DFT results

DFT-r2SCAN run on La₂In₅Ge [Pbam] finished: permittivity at 633 nm (ε1) = -17, permittivity at 633 nm (ε2) = 21
DFT-r2SCAN run on LaPd₂ [Cmcm] finished: permittivity at 633 nm (ε1) = 4.9, permittivity at 633 nm (ε2) = 15